First-principles data

At the BLYP level, Ag1 Co6 Cu4 Ni1 (Cm, monoclinic) shows a net moment of 0.9 μB/atom.
According to MS0, a freestanding sheet of gold monoiodide (C2/m, monoclinic) (1L) has a hole mass (harmonic mean over directions) of 0.438 m_e.